First-principles data

ordered Ba0.5Sr1.5Pd (C2/m, No. 12) by r²SCAN+rVV10 -> Ba-5d N(E_F) per eV per Ba atom 0.49, Sr-4d N(E_F) per eV per Sr atom 0.42, Pd-4d N(E_F) per eV per Pd atom 0.063
SrPdBi (P63/mmc) by r²SCAN+rVV10 -> Sr-4d N(E_F) per eV per Sr atom 0.51, Pd-4d N(E_F) per eV per Pd atom 0.74, Bi-6s N(E_F) per eV per Bi atom 0.020, Bi-6p N(E_F) per eV per Bi atom 1.33
TiNb3Ir4 (P4/mmm) by r2SCAN -> Ti-3d N(E_F) per eV per Ti atom 0.70, Nb-4d N(E_F) per eV per Nb atom 0.92, Ir-5d N(E_F) per eV per Ir atom 0.34
Hf3AgC (Cmcm, No. 63) by r2SCAN -> Hf-5d N(E_F) per eV per Hf atom 0.69, Ag-4d N(E_F) per eV per Ag atom 0.077, C-2p N(E_F) per eV per C atom 0.065
SrAuZn2Sn (I4mm, No. 107) by r2SCAN -> Sr-4d N(E_F) per eV per Sr atom 0.45, Au-5d N(E_F) per eV per Au atom 0.062, Zn-3d N(E_F) per eV per Zn atom 0.007, Sn-5s N(E_F) per eV per Sn atom 0.030, Sn-5p N(E_F) per eV per Sn atom 0.38
LaIrCuZn (R3m) by r2SCAN -> La-5d N(E_F) per eV per La atom 0.71, La-4f N(E_F) per eV per La atom 0.085, Ir-5d N(E_F) per eV per Ir atom 0.47, Cu-3d N(E_F) per eV per Cu atom 0.086, Zn-3d N(E_F) per eV per Zn atom 0.017
TiNb14In (P4/mmm, No. 123) by r2SCAN -> Ti-3d N(E_F) per eV per Ti atom 1.24, Nb-4d N(E_F) per eV per Nb atom 1.00, In-5s N(E_F) per eV per In atom 0.044, In-5p N(E_F) per eV per In atom 0.35
Mg2ZrPd8 (C2/m, No. 12) by r2SCAN -> Zr-4d N(E_F) per eV per Zr atom 0.90, Pd-4d N(E_F) per eV per Pd atom 0.31